Calculated properties

compound	case	method	remark	ionisation energy [eV]
GaSe	sheet, two layers, turned 180°, Se over a hollow	r²SCAN+D3(BJ)	-	5.71
InGaS2	sheet, two layers, parallel, S over Ga	DFT-LDA	doubtful	5.81
AsSbSe2Te	isolated sheet, two layers, turned 180°, Se over Te	HSE06@PBE	doubtful	5.31
WSTe	sheet, two layers, parallel, S over W	r²SCAN+D3(BJ)	doubtful	3.16
MoS2	sheet, two layers, turned 180°, S over S	DFT-LDA	-	5.96
InSbSe2Te	isolated sheet, two layers, turned 180°, Te over Se	HSE06 hybrid DFT	doubtful	5.94
SnSiCS	isolated sheet, two layers, parallel, Sn over S	DFT (PBEsol)	doubtful	3.73
WS2	sheet, two layers, parallel, S over W	RPBE	doubtful	5.28
InGaSeTe	isolated sheet, two layers, turned 180°, Te over a hollow	optB88-vdW	doubtful	5.82
BiSbSe3	isolated sheet	vdW-DF-C09	doubtful	5.69
PtSSe	isolated sheet, two layers, turned 180°, Se over Pt	DFT (PBE)	doubtful	6.05
BiSbSTe2	isolated sheet, two layers, parallel, Te over S	PBE+D3(BJ)	doubtful	5.94
platinum(IV) selenide	isolated sheet, two layers, turned 180°, Se over a deeper Se	DFT (PBE)	doubtful	4.83
InGaTe2	sheet	HSE06@PBE	doubtful	5.65
SnBiSbTe4	sheet, two layers, turned 180°, Te over a deeper Te	PW91	-	4.63
Sb2Se2Te	isolated sheet, two layers, turned 180°, Se over Sb	DFT-LDA	doubtful	4.70
WSSe	isolated sheet, two layers, turned 180°, S over Se	rSCAN	doubtful	4.60
platinum ditelluride	isolated sheet	DFT-LDA	-	4.95
WSeTe	isolated sheet	PBE+D3(BJ)	doubtful	5.25
MoSeTe	isolated sheet, two layers, parallel, Se over a hollow	DFT-LDA	doubtful	4.33
ZrSeTe	isolated sheet, two layers, turned 180°, Te over a hollow	r2SCAN meta-GGA	doubtful: the smearing may have much effect on the result	5.64
SnS2	sheet, two layers, turned 180°, S over a deeper S	DFT-LDA	-	6.81
GeBiSbS4	isolated sheet	rSCAN	doubtful	6.33
Bi2Te2S	isolated sheet, two layers, parallel, Te over S	r²SCAN+D3(BJ)	-	5.42
PbHgTe2	isolated sheet, two layers, parallel, Te over a hollow	HSE06 hybrid DFT	doubtful: the k-mesh, or the interpolation on it, may be too coarse	5.13
Bi2Se2Te	sheet, two layers, parallel, Se over Te	PBE+D3(BJ)	-	5.49
In2SeS	isolated sheet	HSE06@PBE	doubtful	6.80
Ga2TeSe	isolated sheet, two layers, parallel, Te over Se	HSE06 hybrid DFT	doubtful	5.90
stannic selenide	isolated sheet, two layers, turned 180°, Se over Se	r²SCAN+D3(BJ)	-	6.31
In2TeSe	sheet	HSE06 hybrid DFT	doubtful	5.74
vanadium(IV) telluride	isolated sheet	DFT (PBE)	-	5.02
diantimony tritelluride	isolated sheet, two layers, parallel, Te over Sb	r2SCAN meta-GGA	-	4.73